First-principles data

Compound & Space group & System & Theory & Result \\
\hline
Cs2BiF6 & P-3m1 & (10-10) surface, 22.4 Å film & r²SCAN & ⟨dNN⟩ 2.340 Å; film thickness (nucleus to nucleus) 20.32 Å; shortest nearest-neighbor distance 2.111 Å \\
MnN4H8Cl2 & C2/m, #12 & neutral manganese antisite on the chlorine site, 30-atom cell, from the pure elements & PET-OMat-S (machine-learned potential) & formation enthalpy 6.83 eV \\